tetragonal Fe7Cu6Si3 (P4/mmm) / r2SCAN / volume 11.4 Å³/atom
ScNb2Tc2 (I4/mmm) / r2SCAN / volume 16.9 Å³/atom